crystal & symmetry & case & functional & remark & result \\
\hline
CePdSb$_{2}$ & P4/nmm & neutral Pd antisite on the Sb site (Pd$_{\mathrm{Sb}}$) (8-fold site), supercell size: 32 atoms & HSE06 & doubtful & mean density of states in a window of roughly ±0.4 eV centred on E$_{F}$ 0.718 states/eV per atom \\
Cu$_{2}$Si$_{4}$TiZr & P4mm & neutral Si vacancy (V$_{\mathrm{Si}}$) (next to 4 Si, 2 Ti and 2 Zr), vs. pure elements, 32 atoms/cell & HSE06 & doubtful: it includes the strain energy of another functional's geometry & E$_{f}$ 2.26 eV \\